Computed values

Ag1 Cu1 O4 V1 (#82) by r2SCAN => total magnetic moment per atom 0.00 Bohr magnetons per atom
Cu1 H1 O4 P1 (#148) by r2SCAN => total magnetic moment per atom 0.00 Bohr magnetons per atom
Na2PuHfS4 (P2/m) by r2SCAN => total magnetic moment per atom 0.00 Bohr magnetons per atom
Cl8 Cu2 K1 V1 (#2) by r2SCAN+rVV10 => total magnetic moment per atom 0.00 Bohr magnetons per atom